Calculated properties

the ferroelectric LiNbO3 (11-20) surface in No. 161 (5.2 Å thick layer) was studied in PBEsol (remark: doubtful: it includes the strain energy of another functional's geometry), where its surface energy σ equals 0.96 J m⁻².
Within r2SCAN+rVV10, a sheet of SiSSe in No. 156 (1 layer thick) is found to have a calculated smallest direct gap of 1.758 eV.
Within revPBE+D3, a (110)-oriented surface of CdTe (cadmium telluride) (11.3 Å thick layer) is found to have a calculated smallest direct gap of 1.549 eV. Experiment gives bulk CdTe (zinc blende, F-43m) a band gap of 1.5 eV.
Within PBE, C at the N position (next to 1 Al and 3 Ga) in GaAl2N3 (gallium aluminum nitride) in No. 186 (C doping level: 5.56%) is found to have an a-axis length of 3.157 Å, a lattice constant c of 15.42 Å, an average distance from the dopant site to its 4 nearest neighbors of 1.964 Å and a relative change in volume per atom of 0.736 %.
Within LDA, a sheet of TiSn2S6 (titanium tin sulfide) in No. 12 (1 layer thick) is found to have a reciprocal of the direction-averaged inverse hole effective mass of 0.282 mₑ.
A neutral In-on-Sc antisite in Sc3InN4 (scandium indium nitride) in No. 221 (supercell size: 32 atoms, reference: pure elements) was studied in PET-OMat-S+D3(BJ) (machine-learned potential), where its defect formation enthalpy ΔHf equals 4.51 eV.
Ge2SbAsTe5 in P3m1 was studied in revPBE, where its calculated HOMO-LUMO gap equals 0.134 eV.
Within PBEsol+D3(BJ), a (110) film of AlAs (aluminum arsenide) (with a thickness of about 14 Å) is found to have a calculated smallest direct gap of 1.317 eV.
Ge at the Ga position in In3GaBr3 (indium gallium bromide) in No. 221 (site fraction 1/4) was studied in SevenNet-0 (machine-learned potential), where its energy of substitution equals 0.02 eV.
NbWHf2O8 (niobium tungsten hafnium oxide) in No. 6 was studied in MACE-MPA-0 (machine-learned potential), where its max. Γ phonon freq. (computed cell) equals 695.2 cm^-1.
Within vdW-DF2, LaIrSi3 in I4mm (remark: doubtful: it includes the strain energy of another functional's geometry) is found to have a ΔEf of -0.57 eV atom⁻¹.
A sheet of Bi6Sb2Se11S was studied in HSE06@PBE, where its IP equals 6.00 eV.
Within optB88-vdW, a sheet of WMoO4Br4 in No. 6 (2 monolayers) is found to have a conduction band minimum below the vacuum level of 6.21 eV.
A neutral F interstitial defect in rock-salt ScN (supercell of 32 atoms, under nitrogen-rich conditions) was studied in LDA (remark: doubtful: it includes the strain energy of another functional's geometry), where its defect formation enthalpy ΔHf equals -0.01 eV.
Sc2AsPO8 in No. 119 was studied in PBEsol (remark: doubtful), where its average electron effective mass equals 0.90 mₑ.
Cd2SeTe in No. 156 was studied in PBE0@PBE, where its calculated band gap equals 1.54 eV.
Ta at the Hf position in intermetallic BaHfAl4 in No. 216 (site fraction 1/4) was studied in PBE, where its energy of substitution equals 1.36 eV.
the Ruddlesden-Popper Ba2SnO4 (001) surface (13.3 Å thick layer) was studied in PBEsol, where its conduction band minimum below the vacuum level equals 1.30 eV.
Within GW (G₀W₀@PBE), AlBN2 in No. 156 is found to have a calculated band gap of 5.59 eV.
Within LDA, intermetallic Cu4Al3 in No. 166 is found to have a density of states within about 0.4 eV of the Fermi energy of 0.317 states/eV per atom.
The (110) surface of LaSO in Cmce (10.7 Å film) was studied in r2SCAN, where its conduction band minimum below the vacuum level equals 1.60 eV.
Ag2Cu2Al in I4mm was studied in PET-OMAD-S (machine-learned potential), where its G_VRH equals 29.97 GPa, its polycrystalline Young's modulus (Hill) equals 83.05 GPa, its C11 equals 133.1 GPa, its C12 equals 114.6 GPa, its C13 equals 117.0 GPa and its C33 equals 126.5 GPa.
Within SevenNet-l3i5 (machine-learned potential), a neutral Nb monovacancy in Li2TaNbO6 (lithium tantalum niobium oxide) in No. 146 (supercell size: 40 atoms, reference: pure elements) is found to have a defect formation enthalpy ΔHf of 16.36 eV.
SnSi3Ge4 in No. 8 was studied in PBE, where its a-axis length equals 15.07 Å, its cell parameter along the b axis equals 4.044 Å, its lattice constant c equals 7.017 Å and its interaxial angle β in the conventional cell equals 117.5 °.
Ti6BGaSi in No. 174 was studied in PET-OMAD-S (machine-learned potential), where its G_VRH equals 85.87 GPa, its polycrystalline Young's modulus (Hill) equals 211.8 GPa, its max. Γ phonon freq. (computed cell) equals 586.8 cm^-1, its ΔH_mix relative to Ti6BSi2 (P-62m) and Ti6BGa2 (P-62m) equals -2.743 meV atom⁻¹, its Poisson's ratio (Hill) equals 0.233 and its longitudinal acoustic velocity (polycrystalline average) equals 7.019 km/s.
Within PET-OMAD-S+D3(BJ) (machine-learned potential), the intermetallic Na3Li3Bi2 (11-20) surface in No. 187 (13.0 Å thick layer) is found to have a surface energy σ of 0.59 J m⁻².
the Pb3GeSn2 (010) surface in No. 44 (13.9 Å thick layer) was studied in r2SCAN (remark: doubtful: it includes the strain energy of another functional's geometry), where its surface energy σ equals 0.53 J m⁻².
Rb2Hf2O5 (rubidium hafnium oxide) in No. 123 was studied in r2SCAN, where its calculated widest DOS gap near the Fermi level EF equals 2.206 eV and its calculated HOMO-LUMO gap equals 2.206 eV.
The (110) surface of Mn2ZnAl in P4/mmm (3.8 Å film) was studied in PBEsol, where its density of states within about 0.2 eV of the Fermi energy equals 1.050 states/eV per atom, its spin polarization around the Fermi energy equals -49.21 % and its largest local spin magnetic moment μ_spin equals 3.275 μB.
A neutral Sc monovacancy in rock-salt ScAs (supercell of 32 atoms) was studied in PBEsol, where its density of states within about 0.4 eV of the Fermi energy equals 0.255 states/eV per atom.
Within PBE, the CuPt-ordered InGaAs2 (11-20) surface (6.2 Å thick layer) is found to have a conduction band minimum below the vacuum level of 4.53 eV.
the intermetallic TaNbRu2 (100) surface in No. 10 (9.0 Å thick layer) was studied in PBEsol, where its ⟨dNN⟩ equals 2.624 Å, its z_max − z_min of the slab's atomic positions equals 6.849 Å and its smallest interatomic separation equals 2.545 Å.